- monoclinic AgBi4S7 [Cm, monoclinic]: r2SCAN+rVV10 formation energy per atom -0.35 eV/atom
- cubic AgAl2 [Fm-3m, cubic]: r2SCAN crystal density 4.87 g/cm3, formation energy ΔE_cp relative to the most competing phases 26 meV atom⁻¹, cohesive energy (E_coh) 3.36 eV/atom, density of states at the Fermi level 0.28 per eV per atom
- hexagonal AsSc4Te3 [P6_3/mmc, hexagonal]: r2SCAN+rVV10 crystal density 5.53 g/cm3, formation energy ΔE_cp relative to the most competing phases 3 meV atom⁻¹, cohesive energy (E_coh) 4.89 eV/atom, density of states at the Fermi level 0.55 per eV per atom
- orthorhombic MgNiO4Si [Imma, orthorhombic]: r2SCAN+U magnetization M 0.00 μ_B/atom